Calculated properties

According to r2SCAN with HSE06 band edges, Ni5Ga3/InP(110) (remark: this method failed its lab check) has an electron barrier of 0.34 eV and a hole barrier of 0.99 eV. According to r2SCAN+rVV10, a film of V2GaC(0001) on NaH(100) has a shortest distance across of 1.82 Å and an interface dipole of 4.21 eV.